NiAgSe2 in R-3m was studied in r2SCAN, where its average net Bader charge per Ag atom equals 0.41 e, its average net Bader charge per Ni atom equals 0.61 e and its average net Bader charge per Se atom equals -0.51 e.